Calculated properties

Compound	Space group	Functional	Result
tetragonal BaIrZnIn2	P4/mmm, #123	r2SCAN	average Bader volume per Ba atom 29.9 Å³; average Bader volume per Ir atom 26.6 Å³; average Bader volume per Zn atom 21.1 Å³; average Bader volume per In atom 27.3 Å³
monoclinic Mg3PtO2(BO3)2	C2/m, #12	r2SCAN	average Bader volume per Mg atom 4.6 Å³; average Bader volume per Pt atom 12.5 Å³; average Bader volume per B atom 1.6 Å³; average Bader volume per O atom 13.4 Å³
Hf6Zr3N	Cmc21	r2SCAN	average Bader volume per Hf atom 23.0 Å³; average Bader volume per Zr atom 19.5 Å³; average Bader volume per N atom 11.5 Å³
triclinic Cr6CN3	P1, #1	r2SCAN	average Bader volume per Cr atom 9.5 Å³; average Bader volume per C atom 10.7 Å³; average Bader volume per N atom 9.9 Å³
hexagonal SrPt2Au3	P6/mmm, #191	r2SCAN	average Bader volume per Sr atom 18.3 Å³; average Bader volume per Pt atom 20.4 Å³; average Bader volume per Au atom 20.8 Å³
monoclinic Na2HfTe2S	C2/m, #12	r²SCAN+rVV10	average Bader volume per Na atom 9.8 Å³; average Bader volume per Hf atom 14.2 Å³; average Bader volume per Te atom 45.0 Å³; average Bader volume per S atom 34.0 Å³
tetragonal NpFeCoP2	I-4m2, #119	r2SCAN	average Bader volume per Np atom 19.9 Å³; average Bader volume per Fe atom 10.5 Å³; average Bader volume per Co atom 10.7 Å³; average Bader volume per P atom 16.2 Å³
MgTaIr2	Pmmm	r2SCAN	average Bader volume per Mg atom 5.0 Å³; average Bader volume per Ta atom 12.2 Å³; average Bader volume per Ir atom 22.4 Å³